First-principles data

According to optB88-vdW, YLuCu2Te4 (space group P2/m) has a V/N of 28 Å3/atom.